First-principles data

Formula	Symmetry	Method	Result
tetragonal BaFeAsO	P4/nmm, No. 129	r²SCAN	field gradient Vzz (As) -4.17 ×10²¹ V/m²; field gradient's asymmetry (As) 0.01; quadrupole coupling size (As) 31.4 MHz; highest NQR line (As) 15.7 MHz; field gradient Vzz (O) -0.97 ×10²¹ V/m²; field gradient's asymmetry (O) 0.00
orthorhombic Ba6Ag2Al	Fmmm, No. 69	r2SCAN+rVV10	electrons per atom (filled shells, Ba 5p) 6.0; band centre from the Fermi level (filled shells, Ba 5p) -14.39 eV; electrons per atom (filled shells, Ag 4d) 9.9; band centre from the Fermi level (filled shells, Ag 4d) -4.81 eV; electrons per atom (filled shells, Al 3p) 3.3; band centre from the Fermi level (filled shells, Al 3p) -0.83 eV
trigonal Nb3SIBr3Cl3	P3m1, No. 156	r2SCAN+rVV10	electrons per atom (filled shells, Br 4p) 5.3; band centre from the valence band top (filled shells, Br 4p) -3.03 eV; electrons per atom (filled shells, Cl 3p) 5.2; band centre from the valence band top (filled shells, Cl 3p) -4.66 eV
monoclinic La3Pt4Au2	C2/m, No. 12	r²SCAN	interband ε2 (3 eV) 16; interband ε2 (5 eV) 7.4